Computed values

methyl-functionalized amorphous SiO$_{2}$ (model of SiOCH) with 2.8 Si-CH$_{3}$/nm² and 1.4 OH/nm², (benzene)(1,3-cyclohexadiene)ruthenium adsorbed on a full inhibitor layer of (dimethylamino)trimethylsilane (bound by SiMe3(NMe2) + H* → SiC3H9* + C2H7N; 0.7 per nm²), slab cell with a surface area of 1.45 nm² by transition-state theory on HSE06-D3(BJ)//r2SCAN+rVV10 (remark: not checked against measurements; one patch of a glass that a learned potential made; the slab may have a lower form; with estimated vibrations) → Arrhenius desorption activation energy of the intact molecule at 250 °C 0.63 eV, decadic logarithm of the molecular desorption rate constant in s⁻¹ at 150 °C 10.4, decadic logarithm of the molecular desorption rate constant in s⁻¹ at 250 °C 11.9, decadic logarithm of the molecular desorption rate constant in s⁻¹ at 350 °C 12.8